First-principles data

InAgZr$_{2}$ (I4/mmm, no. 139), neutral vacancy on the Ag sublattice (V$_{Ag}$), 32 atoms/cell by DFT-r2SCAN -> mean outward shift of the defect site's first shell of neighbours -0.012 Å, largest shift of a host atom 0.047 Å